GGA-PBEsol predicts that HgSbP (R3m) has an elastic constant C44 of 4.90 GPa, a Poisson's ratio (Hill average) of 0.355, a longitudinal speed of sound in a polycrystal of 2.184 km/s, a transverse speed of sound in a polycrystal of 1.036 km/s and an elastic Debye temperature of 118.9 K.